SrCa2Cr3Ni3P6 [F222], at 9 GPa; r2SCAN; longest Sr–X distance (X = first-shell neighbor) 3.176 angstrom; volumetric change -11.09 %
Sr₂Bi₂O₂Se₃ [#12], at a pressure of 2 GPa; HSE06; longest Sr–X distance (X = first-shell neighbor) 2.475 angstrom; volumetric change -4.309 %
SrPd5Ga2 [Immm], -1.2% biaxial strain in the (100) plane; r2SCAN; longest Sr–X distance (X = first-shell neighbor) 4.041 angstrom; strain component in the direction normal to (100) 1.367 %
SrS₃ [#41], -1.2% isotropic strain within the (001) plane; HSE06; longest Sr–X distance (X = first-shell neighbor) 3.463 angstrom; strain component in the direction normal to (001) 1.509 %
BaSrNi2Zn2Ge4 [C222], at 4 GPa; r2SCAN; longest Sr–X distance (X = first-shell neighbor) 3.331 angstrom; volumetric change -4.923 %
SrO₂ [#62], +1.5% isotropic strain within the (010) plane; PBEsol; longest Sr–X distance (X = first-shell neighbor) 2.548 angstrom; strain component in the direction normal to (010) -0.572 %
SrAg₂SnS₃Se [#1]; HSE06; longest Sr–X distance (X = first-shell neighbor) 3.445 angstrom
Ba₃SrAu₂O [#12], ε_[010] = +0.5%, uniaxial; r2SCAN; longest Sr–X distance (X = first-shell neighbor) 2.490 angstrom; mean transverse normal strain -0.152 %